Calculated properties

## amorphous InGaZnO4 generated with a cooling rate of 3 K/ps, O atom (bonded to 1 In and 2 Ga; to 2 In and 2 Ga without the defect; 2.63 Å from the defect) at an O vacancy (charge +2; the missing O was bonded to 3 In; nearest metals In at 2.3 Å, In at 2.6 Å, In at 2.7 Å, Ga at 2.8 Å and Ga at 3.1 Å)
DFT (r2SCAN) results
remark: such values missed their lab check; a learned potential made the glass
nuclear quadrupole coupling constant C_Q of ¹⁷O: 4.11 MHz
asymmetry parameter η of the electric field gradient tensor: 0.49